Calculated properties

According to DFT (LDA), K2O (Fm-3m) has a m<sub>e</sub>* of 0.39 m_0.
At the DFT (LDA) level, hexagonal CSn (P6<sub>3</sub>mc) (+3% biaxial strain in the (0001) plane, other dimensions held) shows a m<sub>e</sub>* of 0.07 m_0.
According to GLLB-SC, orthorhombic Cd<sub>4</sub>SeTe<sub>5</sub>Zn<sub>2</sub> (Pmm2) has a m<sub>e</sub>* of 0.09 m_0.
At the DFT-r2SCAN level, tetragonal Ba<sub>2</sub>O<sub>6</sub>SnTi (P4/mmm) (-0.8% biaxial strain in the (100) plane) (remark: doubtful) shows a m<sub>e</sub>* of 0.72 m_0.
At the optB88-vdW level, trigonal MoS<sub>6</sub>Se<sub>2</sub>W<sub>3</sub> (P3m1) (+1.5% uniaxial strain along [11-20]) shows a m<sub>e</sub>* of 0.67 m_0.
According to DFT-PBEsol, orthorhombic O<sub>4</sub>TiZr (Cmmm) (+1% biaxial strain in the (001) plane) (remark: doubtful) has a m<sub>e</sub>* of 0.87 m_0.
At the GLLB-SC level, cubic Ag<sub>2</sub>Br<sub>6</sub>LiSc (Fm-3m) (at 6 GPa) shows a m<sub>e</sub>* of 0.28 m_0.
At the DFT-PBEsol level, Cu3TaAs2I2 (Cmm2) (-1.5% biaxial strain in the (010) plane) shows a m<sub>e</sub>* of 0.88 m_0.